DFT results

Q: What does rev-vdW-DF2 on r2SCAN+rVV10 geometries give for one Nb atom on free-standing monolayer 1H-MoTe2 with two Te vacancies, one in each face and as close as they can be (remark: not checked against measurements; leaving the opening costs more)?
A: The cross-layer diffusion barrier starting at the landing site is 0.89 eV.

Q: What does RPBE on r2SCAN+rVV10 geometries give for one zirconium atom on an unsupported 1H-phase MoTe2 monolayer with one tellurium vacancy on the upper side (remark: not checked against measurements; from below, a trap on the path costs more to leave; leaving the opening costs more)?
A: The Eb(top→bottom) through the sheet, referenced to the landing site is 4.40 eV and the permeation barrier through the sheet from the lower side, relative to the adsorption site where the atom lands is 0.26 eV.

Task: estimate the HSE06+rVV10 on r2SCAN+rVV10 geometries result for single Re atom on freestanding 1T-PtS2 monolayer with two S vacancies at nearest sites on opposite faces (remark: not checked against measurements; may not be converged; the empty opening is metastable; a trap on the path costs more to leave).
Answer: cross-layer diffusion barrier starting at the landing site 0.80 eV

Task: estimate the rev-vdW-DF2 on r2SCAN+rVV10 geometries result for one Sr atom on free-standing monolayer 1H-WS2 with two neighbouring empty S columns (remark: not checked against measurements).
Answer: cross-layer diffusion barrier starting at the landing site 5.20 eV

Q: What does r2SCAN+rVV10 give for Ni single atom on free-standing 1L h-BN with a four-atom vacancy cluster (one N plus three neighbours) terminated by 6 H, one per rim atom (remark: not checked against measurements; assumes that the spin changes freely)?
A: The cross-layer diffusion barrier starting at the landing site is 0.56 eV.

Q: What does RPBE on r2SCAN+rVV10 geometries give for single Zr atom on unsupported 1H-phase WS2 monolayer with one substitutional O at an upper-face S site (remark: not checked against measurements; assumes that the spin changes freely)?
A: The Eb(top→bottom) through the sheet, referenced to the landing site is 4.00 eV and the permeation barrier through the sheet from the lower side, relative to the adsorption site where the atom lands is 3.03 eV.

Q: What does r2SCAN+rVV10 give for one Ti atom adsorbed on 6% biaxially tensile-strained free-standing pristine monolayer 1H-MoS2 (remark: not checked against measurements; may not be converged; a trap on the path costs more to leave; the highest hop lies on one face, not in the crossing)?
A: The cross-layer diffusion barrier starting at the landing site is 0.25 eV.

Task: estimate the rev-vdW-DF2 on r2SCAN+rVV10 geometries result for single iron atom on free-standing graphene with a four-atom vacancy centred on one C with its three neighbours, its 6 edge atoms each bonded to one H (remark: not checked against measurements; leaving the opening costs more).
Answer: cross-layer diffusion barrier starting at the landing site 0.61 eV

Q: What does HSE06+rVV10 on r2SCAN+rVV10 geometries give for one Re atom on free-standing monolayer 1H-MoTe2 with one Te vacancy in the upper face (remark: not checked against measurements; the top is a crossing of two electronic states; from below, a trap on the path costs more to leave; assumes that the spin changes freely)?
A: The Eb(top→bottom) through the sheet, referenced to the landing site is 4.51 eV and the permeation barrier through the sheet from the lower side, relative to the adsorption site where the atom lands is 0.23 eV.